Simulation summary

Calculations on a dilute Si dopant in NiCu3 [Pm-3m] with r²SCAN (remark: it replaces Cu; with a chemical potential of 0.0 eV for the replaced atom) yield a solution enthalpy referenced to the pure solute element of -1.52 eV.

With HSE, we obtain for a (010) slab of AgBi3S5 [C2/m] (top layer AgBi3S5, then AgBi3S5, from the bulk band edges) an IP of 5.21 eV.

Calculations on a neutral Ba-site vacancy (V_Ba) in Ba8HfTi7O24 [I4mm] (Wyckoff 8c, x = 0.25, y = 0.25, z = 0.25, barium-rich) with r²SCAN yield a formation energy without structural relaxation of 10.32 eV and a total moment difference (final − initial) of 0.0 Bohr magnetons.

With r²SCAN, we obtain for a (10-10) slab of CoSn [P6/mmm] (top layer a half layer of CoSn, then Sn) a work function of 4.35 eV.

Calculations on a substitutional Bi atom (Bi_C) in cubic diamond (C) with HSE yield a FWHM at 300 K of the luminescence from hole capture by a centre of charge 0 of 0.49 eV.

With r2SCAN with HSE06 band edges, we obtain for N at the O position (N_O) in K2Ge(IO3)6 [R-3] (18f (0.08, 0.16, 0.1), at equilibrium with the competing phases the host would decompose into) a formation energy in the +3 charge state with the Fermi level at the valence band maximum of 1.16 eV, a formation energy in the +2 charge state with the Fermi level at the valence band maximum of 2.32 eV, a formation energy in the 0 charge state with the Fermi level at the valence band maximum of 5.77 eV and a formation energy in the -1 charge state with the Fermi level at the valence band maximum of 7.60 eV.

Calculations on a pair made of Na at the Zn position and N at the O position (Na_Zn–N_O) in ZnO with HSE (remark: N_O–Na_Zn(+4) may not be converged; the host may rearrange around N_O(+3); a level of Na_Zn may be missing) yield a complex binding energy for N_O[+3] + Na_Zn[-1] + 2 h⁺ → (N_O–Na_Zn)[+4] (isolated defects minus complex) of 3.14 eV.

Calculations on a (011) slab of KU2Se6 [Immm] (top layer Se, then U) with r2SCAN+rVV10 yield an azimuthally averaged tensile surface stress of 0.7 N/m.

With r2SCAN+rVV10, we obtain for Ta2NiSe6 [C2/m] an energy cost of exfoliation per unit area (ΔE_exf) of 21.3 meV/Å^2, an exfoliation energy E_exf of 75 meV per atom, a N(EF) of the monolayer of 0.18 per eV per atom, a monolayer band overlap of 0.49 eV and a work function W of the 2D sheet of 5.28 eV.

With r²SCAN, we obtain for a (01-12) slab of La2CF2 [P-3m1] (top layer LaF, then C, from the bulk band edges) an IP of 2.85 eV.

Calculations on a S-site vacancy (V_S) in Rb2Pt3S4 [Fmmm] with r2SCAN+rVV10 with HSE06 band edges yield an E_ZPL (electron capture, initial charge +1) of 2.06 eV, a structural relaxation energy after a defect of charge +1 captures an electron of 0.18 eV, an average phonon energy for electron capture in charge state +1 of 16 meV, a Huang–Rhys factor (lower bound) for electron capture in the +1 charge state of 11.2, a classical electron capture barrier ΔEb (initial charge +1) of 4.75 eV and an emission peak energy for radiative electron capture in charge state +1 of 1.87 eV.

Calculations on a (105) slab of Ag3Ga2AlSe6 [I-4] (top layer GaSe, then Se, GaSe, Ag, Se, Ag and GaSe, from the bulk band edges) with r²SCAN yield an electron affinity (EA) of 4.62 eV.

With r²SCAN, we obtain for LaTaO4 [Cmc21] an E_hull of 0.0 meV per atom, a cohesive energy (E_coh) of 7.39 eV per atom, a crystal density of 7.76 g/cc and an energy of formation including the spin-orbit interaction of -3.515 eV per atom.

Calculations on Mg at the Al position (Mg_Al) in In2AlN3 [Cmc2_1] (host decomposition products as atomic reservoirs) with r2SCAN with HSE06 band edges (remark: further charges may be stable) yield a formation energy in the 0 charge state with the Fermi level at the valence band maximum of 1.97 eV and a formation energy in the -1 charge state with the Fermi level at the valence band maximum of 2.54 eV.

With HSE, we obtain for a (001) slab of MgCd2ZnTe4 [I-4] (top layer a half layer of CdZn, then 2 Te, from the bulk band edges) an electron affinity (EA) of 3.94 eV.

With r2SCAN+rVV10, we obtain for a (001) slab of Cr2TiTe4 [C2/m] (top layer Te, then Ti) a work function of 4.84 eV.